Simulation summary

| Crystal | Symmetry | Theory | Remark | top zone-centre optical mode [cm⁻¹] |
|---|---|---|---|---|
| beta-Sn3N4 | #176 | GGA-PBE | without LO-TO splitting | 729 |
| Ge3Se2O4 | #5 | MACE-MPA-0 (machine-learned potential) | without LO-TO splitting | 855 |